Relaxed structures from a DFT study of a Si vacancy near the interface of Al2O3 on 4H-SiC(0001)

They can include metastable forms and reference structures, such as a clean host or a free molecule. Learned potentials proposed many of the starting structures, and made any amorphous part.

A periodic cell (Al100C150H8O162Si149, charge +1, net moment 1 μB), relaxed in HSE06:
569
Lattice="10.6706 11.0892 0 -11.5242 11.0892 0 0.2194 0.2714 24.2736" pbc="T T T"
C -3.355 11.876 0.127
C 7.742 11.876 0.128
C -0.781 3.071 0.229
C -3.793 3.735 0.22
C -4.619 6.645 0.229
C 0.43 8.195 0.208
C -2.425 8.902 0.247
C -5.518 9.619 0.187
C 5.579 9.615 0.184
C -1.209 14.162 0.227
C -4.22 14.824 0.22
C -7.249 15.516 0.188
C 3.847 15.516 0.181
C -5.047 17.732 0.232
C 0.002 19.286 0.217
C 0.048 0.08 0.294
C -7.676 7.508 0.28
C 3.421 7.504 0.278
C -8.517 10.47 0.278
C 2.58 10.468 0.271
C -0.378 11.169 0.282
C -6.358 12.596 0.328
C 4.74 12.596 0.32
C -2.852 19.991 0.254
C 2.208 2.326 0.382
C 1.283 5.223 0.372
C -1.644 5.964 0.429
C 1.78 13.415 0.371
C 0.855 16.315 0.373
C -2.074 17.056 0.436
Si -2.499 2.51 0.798
Si -6.366 6.181 0.77
Si 4.732 6.178 0.776
Si -4.209 8.391 0.793
Si 6.887 8.388 0.796
Si -5.045 11.345 0.813
Si 6.05 11.342 0.809
Si -2.926 13.6 0.798
Si 5.173 14.347 0.85
Si 0.452 1.829 0.89
Si -3.374 5.437 0.908
Si 1.697 7.002 0.87
Si -7.183 9.201 0.909
Si 3.915 9.197 0.904
Si -10.23 9.889 0.89
Si 0.869 9.888 0.879
Si -2.103 10.67 0.854
Si 8.993 10.669 0.859
Si 0.025 12.918 0.881
Si -5.923 14.347 0.857
Si -3.802 16.525 0.915
Si 1.27 18.094 0.873
Si 2.629 4.043 1.011
Si -1.191 7.686 0.985
Si -8.04 12.149 0.996
Si 3.057 12.15 0.984
Si 2.201 15.133 1.003
Si -1.619 18.777 0.995
Si -0.397 4.727 1.062
Si -0.826 15.819 1.062
C -2.502 2.51 2.729
C -6.365 6.216 2.708
C 4.734 6.209 2.716
C -4.193 8.429 2.713
C 6.903 8.424 2.717
C -5.054 11.376 2.733
C 6.038 11.373 2.728
C -2.928 13.599 2.731
C 0.489 1.791 2.785
C -3.369 5.461 2.793
C 1.748 6.952 2.775
C -1.22 7.691 2.838
C -7.208 9.199 2.785
C 3.89 9.19 2.778
C -10.186 9.915 2.782
C 0.917 9.912 2.767
C -2.074 10.655 2.752
C 9.017 10.655 2.757
C -8.051 12.134 2.842
C 3.045 12.135 2.827
C 0.063 12.882 2.775
C -5.923 14.343 2.765
C 5.172 14.348 2.754
C 2.189 15.105 2.849
C -3.797 16.544 2.803
C 1.321 18.048 2.779
C -1.648 18.784 2.848
C 2.616 4.011 2.858
C -0.383 4.727 2.89
C -0.811 15.819 2.892
Si -1.233 1.291 3.394
Si -2.106 4.223 3.435
Si -5.083 4.986 3.388
Si 3.046 5.746 3.421
Si -2.941 7.195 3.406
Si -5.913 7.939 3.357
Si 5.184 7.931 3.363
Si -8.911 8.683 3.413
Si 2.188 8.676 3.405
Si -0.792 9.424 3.402
Si 7.312 10.147 3.378
Si -3.78 10.151 3.375
Si -6.746 10.902 3.427
Si 4.341 10.896 3.412
Si -9.769 11.635 3.425
Si 1.329 11.634 3.411
Si -1.655 12.382 3.39
Si -4.63 13.104 3.379
Si 6.462 13.105 3.365
Si -7.612 13.865 3.447
Si 3.484 13.866 3.433
Si -2.531 15.307 3.444
Si -5.51 16.067 3.404
Si 2.618 16.839 3.415
Si -3.368 18.278 3.412
Si -1.229 20.518 3.418
Si 0.909 3.498 3.466
Si 0.059 6.465 3.459
Si 0.483 14.59 3.458
Si -0.369 17.558 3.463
C -1.23 1.29 5.294
C 0.914 3.498 5.342
C -2.093 4.237 5.321
C 3.047 5.726 5.315
C 0.06 6.458 5.333
C -2.942 7.206 5.301
C -5.919 7.942 5.268
C 5.179 7.925 5.277
C -8.905 8.682 5.306
C 2.197 8.668 5.296
C -0.78 9.417 5.279
C 7.307 10.145 5.278
C -3.775 10.151 5.275
C -6.748 10.901 5.324
C 4.327 10.889 5.299
C -9.759 11.634 5.315
C 1.338 11.631 5.298
C -1.645 12.379 5.288
C -4.631 13.106 5.296
C 6.454 13.107 5.274
C -7.618 13.852 5.332
C 3.477 13.855 5.315
C 0.49 14.591 5.331
C -2.514 15.313 5.335
C -5.504 16.06 5.309
C 5.592 16.078 5.287
C 2.62 16.825 5.308
C -0.367 17.554 5.337
C -3.367 18.281 5.304
C -1.229 20.517 5.304
Si 0.478 1.772 5.934
Si 2.625 4 5.945
Si -0.378 4.731 5.943
Si -3.372 5.482 5.922
Si -6.345 6.225 5.921
Si 4.752 6.206 5.94
Si 1.767 6.95 5.943
Si -1.226 7.7 5.914
Si -4.223 8.441 5.916
Si 6.878 8.423 5.92
Si -7.192 9.173 5.922
Si 3.903 9.16 5.92
Si 0.923 9.901 5.912
Si -2.06 10.644 5.884
Si 9.007 10.653 5.914
Si -5.028 11.386 5.939
Si 6.032 11.38 5.909
Si -8.044 12.124 5.937
Si 3.046 12.124 5.919
Si 0.063 12.864 5.924
Si 8.15 13.602 5.923
Si -5.909 14.332 5.947
Si 5.187 14.35 5.915
Si 2.199 15.093 5.931
Si -0.799 15.823 5.942
Si -3.794 16.556 5.934
Si 1.341 18.049 5.941
Si -1.66 18.788 5.927
Si 0.479 20.996 5.926
Si -2.932 13.584 5.954
C -2.024 10.621 7.738
C 0.48 1.769 7.815
C 2.625 3.992 7.833
C -0.378 4.731 7.826
C -3.366 5.497 7.806
C 4.753 6.19 7.839
C 1.766 6.936 7.828
C -1.225 7.698 7.791
C 6.872 8.42 7.809
C -4.236 8.454 7.815
C -7.2 9.181 7.821
C 3.899 9.156 7.818
C 0.941 9.887 7.793
C 9 10.654 7.798
C -5.001 11.383 7.849
C 6.019 11.377 7.795
C -8.039 12.118 7.828
C 3.048 12.125 7.803
C 0.076 12.866 7.804
C 8.143 13.607 7.812
C 5.189 14.358 7.802
C 2.201 15.093 7.816
C -0.792 15.83 7.822
C -3.785 16.555 7.816
C 4.326 17.321 7.813
C 1.341 18.046 7.826
C -1.662 18.789 7.805
C 0.473 20.987 7.808
C -2.923 13.578 7.863
C -5.906 14.315 7.854
Si -0.817 3.001 8.429
Si -1.658 5.988 8.432
Si 0.483 8.171 8.434
Si -2.512 8.927 8.403
Si 8.573 8.926 8.435
Si -8.502 10.397 8.439
Si 2.627 10.402 8.445
Si -0.327 11.121 8.389
Si 7.708 11.877 8.431
Si 4.755 12.627 8.417
Si -9.331 13.357 8.432
Si 1.782 13.365 8.437
Si -1.21 14.097 8.429
Si 6.886 14.875 8.447
Si 3.909 15.591 8.432
Si 0.918 16.319 8.448
Si -2.082 17.067 8.444
Si 3.044 18.547 8.449
Si 0.042 19.262 8.445
Si -0.811 22.217 8.422
Si 1.333 5.213 8.462
Si -4.64 6.73 8.454
Si 3.472 7.429 8.459
Si -5.506 9.7 8.468
Si 5.599 9.651 8.454
Si -3.25 11.81 8.529
Si -6.306 12.568 8.459
Si -4.205 14.845 8.475
Si -7.188 15.545 8.483
Si -5.062 17.781 8.465
C -0.842 2.998 10.31
C -1.653 6.032 10.303
C -4.648 6.786 10.345
C 0.477 8.165 10.328
C 8.559 8.94 10.313
C -2.556 8.995 10.283
C -8.545 10.401 10.337
C -0.35 11.133 10.27
C 7.674 11.881 10.325
C 4.75 12.649 10.289
C -9.345 13.363 10.329
C 1.787 13.379 10.348
C -1.206 14.11 10.301
C 3.912 15.598 10.326
C 0.926 16.313 10.347
C -2.068 17.088 10.319
C 0.04 19.249 10.341
C -0.825 22.21 10.304
C 1.324 5.193 10.369
C 3.457 7.411 10.357
C 5.576 9.65 10.358
C -5.575 9.843 10.409
C 2.61 10.418 10.357
C -6.289 12.436 10.373
C -4.23 14.908 10.371
C 6.89 14.921 10.363
C -7.184 15.488 10.4
C -5.067 17.788 10.353
C 3.033 18.552 10.351
Si -2.173 10.804 10.632
Si 0.447 1.763 10.883
Si -0.426 4.742 10.932
Si -1.259 7.766 10.921
Si 3.874 9.145 10.949
Si 0.899 9.876 10.939
Si 8.974 10.664 10.894
Si -8.132 12.111 10.934
Si 0.063 12.857 10.88
Si 8.109 13.606 10.886
Si -2.935 13.689 10.873
Si 5.197 14.368 10.903
Si 2.212 15.104 10.934
Si -0.8 15.842 10.932
Si 4.337 17.33 10.943
Si 0.429 20.969 10.942
Si 2.606 3.975 10.978
Si -3.324 5.589 11.018
Si 4.766 6.175 10.964
Si 1.744 6.909 10.963
Si 6.861 8.422 10.993
Si -4.24 8.524 11.022
Si -7.309 9.17 11.003
C -5.716 11.205 11.042
Si 5.963 11.381 10.97
Si 3.067 12.158 10.953
Si -5.866 14.253 11.032
Si -3.74 16.641 11.044
Si 1.321 18.021 10.964
Si -1.681 18.816 10.957
O -2.4 11.213 12.171
O -5.624 11.235 12.316
H 0.476 1.727 12.359
H 0.082 12.795 12.354
H 4.304 17.3 12.434
O -0.559 4.691 12.513
H 4.729 6.167 12.456
O 9.06 10.76 12.528
O 7.97 13.53 12.544
O -3.003 13.801 12.544
O -0.849 15.795 12.52
O 1.835 6.859 12.627
O -1.371 7.926 12.579
O -4.197 8.346 12.608
O 6.902 8.297 12.592
O 3.744 9.226 12.608
O -7.474 9.26 12.645
O 0.902 9.629 12.585
O 5.727 11.411 12.595
O -8.088 12.189 12.58
O 3.208 12.253 12.632
O 5.189 14.298 12.576
O 2.366 15.124 12.616
O 1.401 17.976 12.625
O -1.784 19.016 12.611
O 0.408 20.797 12.59
O 2.651 3.944 12.665
O -3.114 5.745 12.654
O -5.794 14.14 12.669
O -3.491 16.813 12.672
Al 4.23 10.824 13.461
Al 3.617 14.032 13.531
Al -3.398 18.567 13.546
Al -1.79 4.178 13.649
Al -3.029 7.435 13.552
Al 2.085 8.466 13.642
Al -7.001 10.94 13.595
Al -1.983 12.172 13.603
Al -2.082 15.251 13.632
Al -0.846 9.26 13.734
Al 9.088 12.175 13.72
Al -4.421 13.687 13.688
Al 1.586 19.603 13.654
Al -1.371 20.58 13.666
Al 6.464 13.487 13.753
Al -8.088 13.7 13.806
Al 2.512 5.378 13.949
Al 2.124 16.524 13.922
O -0.858 2.67 14.131
O -1.195 13.699 14.131
O -0.693 11.023 14.163
O 10.45 11.19 14.397
O -3.665 12.17 14.436
O -3.393 3.821 14.568
O -2.374 8.881 14.597
O 2.71 10.123 14.577
O -8.415 10.205 14.639
O 7.5 12.148 14.595
O -6.849 12.646 14.603
O 4.711 13.084 14.632
O -2.827 20.057 14.605
O 2.882 7.037 14.727
O -9.564 12.875 14.712
O -3.699 14.948 14.662
O 3.511 15.505 14.718
O 2.431 18.19 14.725
O 3.785 4.234 14.789
O 0.519 8.747 14.793
Al 1.026 10.995 14.796
O 0.048 19.948 14.78
Al -10.056 11.045 14.863
O 1.518 12.698 14.855
Al 0.592 2.853 15.049
O 1.181 4.573 14.966
O -1.376 5.29 15.044
O 0.86 15.622 14.964
O -1.689 16.377 15.029
O -5.912 10.34 15.087
O 5.125 10.504 15.139
Al 0.272 13.882 15.058
O -3.528 6.847 15.234
O -3.857 17.97 15.232
Al -3.195 5.166 15.733
Al -4.445 11.199 15.678
Al -3.441 16.333 15.71
Al 6.669 11.209 15.777
Al 0.084 5.523 16.002
Al -0.241 16.58 15.99
Al -7.251 9.59 16.074
Al 3.803 9.633 16.061
Al -2.97 8.401 16.214
Al 4.305 12.476 16.228
Al -3.363 19.53 16.215
Al -6.831 12.441 16.318
Al -7.146 15.461 16.444
Al 4.002 15.486 16.411
Al 2.827 7.166 16.483
Al 2.401 18.256 16.487
O -0.143 2.403 16.637
O 0.96 6.898 16.642
Al 0.368 8.622 16.634
O 0.524 10.674 16.566
O -10.489 10.756 16.62
O -0.586 13.497 16.633
O 0.541 18.003 16.613
Al -0.051 19.726 16.605
O -6.586 7.984 16.846
O 4.509 8.018 16.815
O -8.796 8.893 16.839
O 2.293 8.895 16.836
O -3.728 10.067 16.838
O -5.127 12.534 16.771
O -5.382 15.464 16.773
O 5.793 15.476 16.761
O 7.357 10.045 16.892
O 5.959 12.491 16.892
O 3.444 11.14 17.006
O -1.411 8.457 17.144
O -7.571 11.06 17.086
O 3.602 13.866 17.122
O -7.521 13.838 17.172
O -1.817 19.589 17.151
O -2.227 5.083 17.311
O 3.218 5.542 17.278
O -2.609 16.212 17.314
O 2.81 16.621 17.262
Al -0.216 12.039 17.541
Al 0.244 0.986 17.617
O -0.065 15.798 17.638
O 0.311 4.724 17.653
O -3.816 7.472 17.711
Al 6.41 14.045 17.706
Al -4.69 14.071 17.669
O -4.238 18.569 17.702
Al -1.078 3.58 17.764
Al 1.897 10.456 17.825
Al -1.486 14.679 17.759
Al -9.168 10.443 17.866
O 8.095 13.727 18.105
O -3.008 13.756 18.074
Al -5.479 7.785 18.219
Al 5.617 7.787 18.192
O 1.393 12.18 18.347
Al 1.847 5.19 18.425
Al -2.468 6.498 18.36
O -9.659 12.193 18.406
Al 1.462 16.248 18.432
Al -2.886 17.617 18.368
O -1.467 11.247 18.519
O 0.563 9.079 18.603
Al -3.968 10.332 18.641
O 9.664 11.221 18.553
Al -8.256 13.226 18.648
Al 2.834 13.188 18.564
O 0.157 20.177 18.612
Al 7.103 10.315 18.683
O -5.547 9.497 18.87
O 5.526 9.488 18.877
Al -1.213 9.081 18.982
Al -1.627 20.21 18.984
O -0.448 2.586 19.211
O 2.351 3.58 19.227
O -0.908 13.726 19.239
O 1.94 14.629 19.207
O 2.678 9.999 19.321
O -1.288 7.252 19.422
O -8.406 9.994 19.369
Al 8.71 12.539 19.406
Al -2.391 12.57 19.387
O -5.363 14.561 19.36
O 5.725 14.556 19.365
O -1.708 18.367 19.43
O -5.741 6.465 19.525
O 5.353 6.472 19.511
O -4.161 11.92 19.507
O 6.936 11.904 19.544
O -6.92 12.284 19.494
O 4.158 12.275 19.475
O -2.92 9.321 19.596
O 8.179 9.32 19.613
O 1.676 6.453 19.692
Al -6.789 10.47 19.67
Al 4.286 10.462 19.674
O 1.262 17.52 19.687
O -2.971 5.522 19.76
Al 1.771 8.436 19.834
O -3.395 16.628 19.755
Al 1.345 19.514 19.845
Al -5.051 16.22 19.941
Al -4.627 5.123 19.954
Al 0.994 2.851 20.141
Al 0.568 13.932 20.126
Al 5.47 13.144 20.461
Al -5.605 13.155 20.457
O -7.73 8.119 20.618
O 3.371 8.141 20.608
Al -1.678 6.3 20.927
O -0.902 9.708 20.939
Al -2.099 17.397 20.926
O 1.081 12.457 21.041
O -1.324 20.808 20.951
Al -6.677 6.89 21.075
Al 4.418 6.9 21.059
O -10.013 12.473 21.064
O 0.647 4.196 21.199
O -1.92 12.251 21.192
O 9.183 12.261 21.206
O 0.247 15.273 21.203
Al 1.494 5.821 21.438
Al -2.591 9.198 21.401
Al 8.514 9.196 21.412
O -6.591 10.319 21.436
O 4.501 10.325 21.437
Al 1.075 16.903 21.436
O 1.358 9.095 21.52
Al -0.384 11.356 21.492
Al 10.719 11.361 21.507
O 0.933 20.178 21.531
O 3.412 5.48 21.61
O 3.984 13.641 21.61
O -7.114 13.655 21.609
O 2.991 16.557 21.611
O -0.087 6.847 21.741
O -2.828 7.411 21.705
O -0.506 17.935 21.739
O -3.251 18.499 21.716
O -4.655 5.151 21.786
O -4.322 13.432 21.788
O 6.767 13.431 21.791
O -5.079 16.241 21.779
O -5.375 7.877 21.863
O 5.72 7.877 21.859
O -1.866 4.704 22.02
Al -8.075 9.329 22.045
O -3.839 10.367 21.964
O 7.261 10.364 21.971
O -2.285 15.794 22.016
Al 3.018 9.329 22.052
Al -8.542 12.535 22.147
Al 2.547 12.531 22.133
Al -3.269 12.036 22.384
Al 7.822 12.036 22.387
Al -3.45 3.958 22.528
Al -0.013 8.525 22.536
Al -5.352 9.598 22.494
Al 5.745 9.597 22.491
Al -3.871 15.052 22.525
Al -0.435 19.612 22.544
Al -4.214 6.789 22.575
Al -7.588 15.162 22.629
Al 3.51 15.151 22.626
Al -4.644 17.877 22.575
Al -0.694 15.316 22.746
Al -0.275 4.23 22.752
O 2.754 10.961 23.044
O -7.57 8.057 23.143
O 3.524 8.051 23.139
O -1.739 9.147 23.12
O -8.336 10.963 23.051
O -0.047 11.436 23.142
O -2.163 20.235 23.128
O 2.611 2.817 23.202
O 1.221 5.262 23.232
O -11.139 11.435 23.155
O 2.179 13.903 23.19
O 0.794 16.356 23.234
H -6.165 12.865 23.508
H 4.936 12.863 23.5
H -1.375 6.281 23.615
H -1.809 17.374 23.622
